DFT results

At the PBEsol ΔSCF on r2SCAN+rVV10 geometries level, a C atom (bonded to 2 H, C and Al; C-C 1.54 Å, C-Al 2.02 Å) of intact adsorbed AlEt3 on amorphous Al2O3 with 7.2 OH groups/nm² (coverage 0.90 per nm²) (remark: its lab check passed, but had no case like this; one small patch, and a learned potential made the glass; the surface is metastable, as it has a lower form) shows a C 1s binding energy (referenced to the vacuum level of the adsorbate-free surface, calibrated to one measured line) of 288.20 eV. According to LC-ωPBE-D3(BJ)/SMD//B3LYP-D4, the wet-etch step in which F⁻(aq) cleaves the B-O bond of B(OH)F-OSi(OH)3 (model cluster for borosilicate glass) (3 further explicit waters, etchant at 1 mol/L, associative path) (remark: this method missed its lab check; no saddle was found, so a constrained structure stands in for it) has a ΔG_TS2 relative to the free reactants (B-O breaking, T = 25 °C) of 70.9 kJ mol⁻¹.